1. gallium dangling bond bonded to three N with Ge substituted for the gallium atom, near the interface of Si₃N₄ on the polar faces of GaN, 0.6 Å into the GaN from interface 1, the Ga face, (0001), of GaN against Si3N4: r2SCAN (remark: one site in one model; not checked against measurements) passivation reaction energy (negative if exothermic) exchanging atoms with Ge and α-Ga (Fermi level at mid-gap of GaN) 0.76 eV